1. NiAl12 (space group Im-3), (001) surface, 3.7 Å film: HSE12s electronic DOS in a window of about ±0.2 eV centered on the Fermi energy 0.296 states/eV per atom